Simulation summary

amorphous ternary oxide containing indium and gallium in a mole ratio of 2 to 1, O atom (bonded to 3 In and 1 Ga; 3.88 Å from the defect) at interstitial H (charge +1; as a hydroxyl; nearest metals In at 2.4 Å, In at 2.6 Å, In at 2.7 Å, In at 2.7 Å and Ga at 2.9 Å) by HSE06 on r2SCAN geometries (remark: such values missed their lab check; a learned potential made the glass; the sign means little, as η is near 1) → ¹⁷O quadrupole coupling constant (C_Q) -1.28 MHz
diffusion of the Cu self-interstitial along the metastable form of the coincidence interface of Al-terminated θ-CuAl2(001) with Ta-terminated WC-type TaN(0001), lattices matched 3:15 by surface cells, in-plane rotation 15°, TaN lattice strained to fit by 0.1% and -3.7% by DFT (PBEsol) (remark: the same calculation in r2SCAN missed its lab check; an idealized interface; may depend on the cell's width; the clean interface may be only metastable) → migration barrier along [010] 0.66 eV, migration barrier along [-100] 0.66 eV, lowest activation energy for migration along the boundary minus that in the bulk -0.01 eV, migration barrier in the easiest direction minus the bulk's, plus the segregation energy -1.07 eV